Simulation summary

We ran r2SCAN+rVV10 on monoclinic (P21/c) ZrO2 (clamped to the polar phase's (101) plane at +3% biaxial strain, in its own lowest orientation) and found that its Q$_{Bader}$(Zr), mean is 2.68 e and its Q$_{Bader}$(O), mean is -1.34 e.

When polar orthorhombic (Pca21) ZrO2 with N on 3.12% of the anion sites and H on 3.12% of the anion sites (Zr$_{32}$O$_{60}$N$_{2}$H$_{2}$ cell at its equilibrium lattice parameters) is calculated with r2SCAN+rVV10, the Q$_{Bader}$(Zr), mean is 2.67 e, the Q$_{Bader}$(O), mean is -1.35 e, the Q$_{Bader}$(N), mean is -1.68 e and the Q$_{Bader}$(H), mean is -0.65 e.